Calculated properties

α-cristobalite SiO2(101) with 4.9 Q3 silanols (single Si-OH) per nm², reaction Hf-O-H* + HfCl4 → Hf-O-HfCl3* + HCl (next cycle's ligand exchange; following O-H* + HfCl4 → O-HfCl3* + HCl and then O-HfCl3* + H2O → O-HfCl2(OH)* + HCl and then O-HfCl2(OH)* + H2O → O-HfCl(OH)2* + HCl and then O-HfCl(OH)2* + H2O → O-Hf(OH)3* + HCl; the grafted Hf is bonded to one O and one OH of the surface), 1.63 nm² cell | transition-state theory on ωB97M-V//r2SCAN+rVV10 (remark: r2SCAN+rVV10 missed its lab check on barriers; a lower path may exist) | log10 of the rate constant of crossing the barrier in s⁻¹ (from the adsorbed state, 100 °C) -4.1 | log10 of the rate constant of crossing the barrier in s⁻¹ (from the adsorbed state, 200 °C) -0.4 | log10 of the rate constant of crossing the barrier in s⁻¹ (from the adsorbed state, 300 °C) 2.0 | log10 of the rate constant of crossing the barrier in s⁻¹ (from the adsorbed state, 400 °C) 3.7
V_O near the SiO2/Si0.75Ge0.25(001) interface, Si0.75Ge0.25 strained to Si, 0.9 Å into the Si0.75Ge0.25 from interface 1, total charge 0, reaction: Si-Si + HF → Si-F + H-Si | HISS + transition-state theory with a kT/h prefactor (remark: one path at one site in one model; the reactants have a lower arrangement; not checked against measurements) | log10 of the zero-point-corrected forward rate per second (at 125 °C) 2.8 | log10 of the zero-point-corrected forward rate per second (at 400 °C) 7.2
a rearranged form of bare monoclinic HfO2(001), after adsorbing 8.5 HBr per nm², 1.05 nm² cell | r2SCAN+rVV10 (remark: a rebuilt layer, which a real surface needn't reach; from a provisional projection) | mean H-O ICOHP (added H bonded to 1 O) -9.00 eV | mean H-O bond order ICOBI (added H bonded to 1 O) 0.72
a-In-Ga-O (cation ratio In:Ga = 1:1), O atom (bonded to 1 In and 3 Ga at 1.86 to 2.17 Å), defect-free, quenched sample 2 | r2SCAN with semicore states (remark: such values missed their lab check; a learned potential made the glass) | quadrupole coupling C_Q of ¹⁷O -3.49 MHz
lateral Se divacancy within one Se sublayer of unsupported monolayer 2H-WSe2 | rev-vdW-DF2 (remark: such values missed their lab check) | transition level above valence band (0/-1) 1.32 eV | transition level below conduction band (0/-1) 0.28 eV | transition level relative to the vacuum level (0/-1) -3.99 eV | transition level above valence band (-1/-2) 2.07 eV | transition level below conduction band (-1/-2) -0.47 eV | transition level relative to the vacuum level (-1/-2) -3.25 eV
gallium nitride, Sr substitutional on Ga, in its lowest form at each charge | DD-r2SCAN (remark: not checked against measurements) | lowest principal value of the elastic dipole (positive if it expands the crystal) (charge 0) 17.4 eV | middle principal value of the elastic dipole (positive if it expands the crystal) (charge 0) 20.4 eV | highest principal value of the elastic dipole (positive if it expands the crystal) (charge 0) 22.5 eV
electron-induced heterolytic cleavage GaClI2 → GaI2⁺ + Cl⁻ in the gas phase | CCSD(T)//ωB97X-D3(BJ) (remark: not checked against measurements) | thermochemical threshold energy at 0 K 7.81 eV
SiI3N(C(CH3)(NCH(CH3)2))(CH(CH3)2) adsorbed on Ni-terminated δ-Ni2Si(100) (axes b < a < c) | optB88-vdW//rev-vdW-DF2 (remark: the same calculation in rev-vdW-DF2 missed its lab check on binding energies; a lower, chelated state may have been missed) | harmonic free energy of adsorption at 10 Pa (200 °C) -0.49 eV | harmonic free energy of adsorption at 10 Pa (300 °C) -0.16 eV | harmonic free energy of adsorption at 10 Pa (400 °C) 0.17 eV